First-principles data

Task: estimate the hybrid DFT (HSE06) result for a Mo_Ta center in Cu₂Pt₉Ta (No. 123) (sublattice concentration 1/4).
Answer: density of states within about 0.4 eV of the Fermi energy 0.641 states/eV per atom

Task: estimate the TM result for a Pt_Rh center in RhV₇ (No. 229) (sublattice concentration 1/4).
Answer: density of states within about 0.4 eV of the Fermi energy 1.225 states/eV per atom

Task: estimate the hybrid DFT (HSE06) result for the (001) surface of BaMgO2 (Pnma) (6.0 Å film).
Answer: theoretical smallest valence-to-conduction band gap at the same k-point 4.155 eV

Task: estimate the DFT (PBEsol) result for HfMg₂Zn₃ (No. 123).
Answer: atomic volume 17.1 Å³/atom

Q: What does HSEsol give for a nanosheet of S₂SnTe₂Zr (No. 6) (2-layer)?
A: The density of states within about 0.2 eV of the Fermi energy is 0.210 states/eV per atom.

Task: estimate the WC result for a neutral Ca_Au center (site 1 of 3) in Au₅Ca₆Cu (No. 65) (supercell size: 36 atoms).
Answer: density of states within about 0.4 eV of the Fermi energy 0.634 states/eV per atom

Q: What does hybrid DFT (HSE06) give for the (11-20) surface of MgPbSnS3 (P3m1) (9.9 Å film)?
A: The ionization potential is 4.52 eV.

Task: estimate the DFT (r2SCAN) result for F₃In₂O₃TlW (No. 146).
Answer: density 6.750 g/cm3, average nearest-neighbor distance 2.153 Å, lattice parameter along the a axis 6.662 Å, length of lattice vector c 13.88 Å, avg. distance from Tl to its 6 NNs 2.815 Å and avg. distance from In to its 6 NNs 2.767 Å